Calculated properties

Crystal; Case; Theory; Remark; Core-level C 1s binding energy (from the vacuum level, calibrated to one measured line) [eV]
low-cristobalite SiO2 (101) facet carrying trimethylsilyloxy groups at 2.4/nm² and OH at 2.4/nm²; "surface C atom (bonded to 3 H and Si; 0.8 Å below the surface's top heavy atom; one of 6 alike)"; PBEsol ΔSCF on r²SCAN+rVV10 geometries; "its lab check passed, but had no case like this; one of several forms of this termination"; 288.85